First-principles data

r2SCAN gives AlTi in P4/mmm (L1₀ structure, shear on the (111) plane in the [1-10] direction, all other stress components relaxed) (remark: run without spin, though a magnetic state lies lower at the highest stress) a distance between the Ti-Al neighbours that the load stretches most (at 0% shear strain) of 2.842 Å, a distance between the Ti-Al neighbours that the load stretches most (at 1.4% shear strain) of 2.856 Å, a distance between the Ti-Al neighbours that the load stretches most (at 3.5% shear strain) of 2.880 Å, a distance between the Ti-Al neighbours that the load stretches most (at 7% shear strain) of 2.922 Å, a distance between the Ti-Al neighbours that the load stretches most (at 10.5% shear strain) of 2.969 Å and a distance between the Ti-Al neighbours that the load stretches most (at 14% shear strain) of 3.021 Å.